Simulation summary

| Crystal | Symmetry | Method | Result |
|---|---|---|---|
| Ti12Al3Sn | Pmmm | DFT-r2SCAN | magnetisation 0.56 T; spin polarisation at Fermi level 42 % |
| cubic ScNbFe₄ | F4̄3m | DFT-r2SCAN | interband ε2 (3 eV) 18; interband ε2 (5 eV) 10 |